Computed values

Calculations on the CH<sub>2</sub>C(O)CHC(CH)O/Ir(100) adsorption system with rev-vdW-DF2 yield a nearest-neighbour C_ads–Ir_surf distance of 2.04 angstrom, a nearest-neighbour O_ads–Ir_surf distance of 2.09 angstrom, a maximum C-C bond length within the adsorbate of 1.49 angstrom and a r<sub>max</sub>(C–O), adsorbate-internal bonds of 1.35 angstrom.
Calculations on zinc blende GaN with Be on 4.17% of the cation sites and Hf on 4.17% of the cation sites (stress-free, one quasi-random Ga44Be2Hf2N48 cell) with DFT (r2SCAN) (remark: not checked against measurements) yield an energy difference from the wurtzite phase, E − E<sub>wurtzite</sub> of 25.2 meV per formula unit.
With r2SCAN+rVV10, we obtain for a single Co adatom on bare hexagonal La2O3(0001) (unreacted adsorbed state) (remark: this method missed its lab check) an adatom adsorption energy vs. free atom, sign chosen so that positive means bound of 1.77 eV.
With ωB97M-V/SMD//B3LYP-D4, we obtain for the second transition state in the aqueous cleavage of the W-O bond of WO2(OH)-OWO2OH (a cluster model of WO3) by NH2OH (by its O) (3 further explicit waters, etchant at 1 mol/L, a path on which the metal first binds the new group; at this point: W-O breaks) a partial charge on the central W from IAO population analysis of 2.09 e and a net atomic charge of the leaving O from IAO population analysis of -0.73 e.
With r2SCAN ΔSCF on r2SCAN+rVV10 geometries, we obtain for a C atom (bonded to H and 2 C, and to 2 Mo of the surface) of intact adsorbed 2,2,6,6-tetramethyl-3,5-heptanedione (enol) on adsorbate-free Mo(110) (coverage 0.65 × 10¹⁴ cm⁻²) (remark: not checked against measurements) a core-level C 1s binding-energy shift (relative to C bonded to H and 2 C in gaseous Hthd, after adding the adsorbate-free surface's work function) of -0.83 eV, an initial-state part of the C 1s shift (relative to C bonded to H and 2 C in gaseous Hthd, after adding the adsorbate-free surface's work function) of 1.89 eV and a final-state (screening) part of the C 1s shift (relative to C bonded to H and 2 C in gaseous Hthd, after adding the adsorbate-free surface's work function) of -2.72 eV.
Calculations on an O atom (bonded to 3 In and 1 Ga at 1.84 to 2.65 Å) in amorphous In-Ga oxide (In:Ga = 2:1) (defect-free, quenched sample 5) with r2SCAN with semicore states (remark: such values missed their lab check; a learned potential made the glass) yield a ¹⁷O quadrupolar coupling constant C_Q of -3.47 MHz.
With RPBE//rev-vdW-DF2, we obtain for the reaction NiCp(NO)* → Ni(cyclo[CCHCHCHCH])(NO)* + H* on Al-terminated NiAl(100) (remark: it probably has a faster way to split) a transition-state energy referenced to the vapor-phase reactant of -0.94 eV.
With PBEsol ΔSCF on r2SCAN+rVV10 geometries, we obtain for a surface O atom (bonded to 2 Zr, and to B of the adsorbate; level with the adsorbate-free surface's top heavy atom) beside intact adsorbed BF3 on bare monoclinic-phase ZrO<sub>2</sub> (-111) substrate (coverage 0.75 × 10¹⁴ cm⁻²) (remark: its lab check passed, but had no case like this) a binding energy E<sub>b</sub> of the oxygen 1s level with respect to the vacuum level of the surface without adsorbates (calibrated to one measured line) of 535.97 eV and an O 1s CLS relative to the substrate component of 0.63 eV.